Calculated properties

r2SCAN gives an O atom (bonded to 2 In and 2 Zn; 2.97 Å from the defect) at an O vacancy (charge 0; the missing O was bonded to 1 In and 3 Zn; nearest metals Zn at 1.7 Å, Zn at 1.8 Å, Zn at 2.1 Å, In at 2.2 Å and Zn at 2.9 Å) in amorphous InZnO_x (In/Zn = 1/5) (remark: not checked against measurements; a learned potential made the glass; it may ionize in a larger cell; with the core hole its sign may differ) a ΔEB(O 1s, initial state) with respect to the pristine-film O average of 0.13 eV and a defect-induced initial-state shift in the O 1s binding energy of the same atom of 0.03 eV.
r2SCAN predicts that an O atom (bonded to 3 In and 1 Ga; 3.65 Å from the defect) at an O vacancy holding two H (charge +2; as one H on metal and a hydroxyl; the missing O was bonded to 3 In and 1 Zn; nearest metals Zn at 1.8 Å, In at 2.1 Å, In at 2.4 Å, In at 2.4 Å and Ga at 3.8 Å) in amorphous In-Ga-Zn oxide (In:Ga:Zn = 2:1:1) (remark: not checked against measurements; a learned potential made the glass; without the cell's charged background, about 0.2 eV higher per unit of positive charge; with the core hole its sign may differ) has a ΔEB(O 1s, initial state) with respect to the pristine-film O average of 0.91 eV and a defect-induced initial-state shift in the O 1s binding energy of the same atom of 0.41 eV.